A Ga atom (neighbours O at 1.80, 1.86 and 1.88 Å; nearest metal Zn at 2.79 Å; 1.78 Å from the defect) with the most spin in its sphere at an O vacancy (charge +1; the missing O was bonded to 2 In and 1 Ga; nearest metals Ga at 1.8 Å, In at 2.3 Å, In at 2.6 Å, Zn at 2.7 Å and Ga at 3.1 Å) in amorphous InGaZnO4 of low density (4.75 g/cm³) was studied in DFT-r2SCAN (remark: a learned potential made the glass; this form is never the stable one in HSE06), where its s-projected atomic spin population (PAW sphere) equals 0.091 electrons, its p-orbital spin population in the atom's PAW sphere equals 0.098 electrons and its local d spin magnetization in the PAW sphere equals 0.006 electrons.